In2Ga3BAs6 (Pm) by PBEsol0 (remark: doubtful: it includes the strain energy of another functional's geometry) → alloy formation enthalpy from the Pm parent compounds In5BAs6 and Ga5BAs6 15.84 meV/atom